Computed values

1. α-cristobalite SiO2(101) with 4.9 single silanols per nm², reaction O-SiHMe(OEt)* + O3 → O-SiH(OEt)(OOOMe)* (oxidant's insertion; following O-H* + SiHMe(OEt)2 → O-SiHMe(OEt)* + EtOH; the grafted Si is bonded to one O of the surface), 1.63 nm² cell: transition-state theory on r2SCAN+rVV10 (remark: not checked against measurements; a lower path may exist; one determinant describes ozone poorly) log10 k (s⁻¹) for barrier crossing from the adsorbed state, 300 °C 4.7, log10 k (s⁻¹) for barrier crossing from the adsorbed state, 400 °C 5.7
2. NH<sub>2</sub>/NH-terminated β-Si<sub>3</sub>N<sub>4</sub>(0001) (6.0 NH<sub>2</sub>/nm², 6.0 NH/nm²), etch step (*N)2(*NH)Ge(NH2) + HF(g) + H2O(g) → (*N)2(*NH)GeF + H2O(g) + NH3(g) (HF replacing NH2, with H2O as the proton's relay; Ge in place of the reacting Si atom), computational cell spanning 1.50 nm² in the surface plane: transition-state theory on RPBE//r2SCAN+rVV10 (remark: r2SCAN+rVV10 missed its lab check on barriers) log₁₀ of the surface reaction rate constant k (s⁻¹) from the adsorbed state at 25 °C -5.7, log₁₀ of the surface reaction rate constant k (s⁻¹) from the adsorbed state at 250 °C 2.2, log₁₀ of the surface reaction rate constant k (s⁻¹) from the adsorbed state at 600 °C 6.5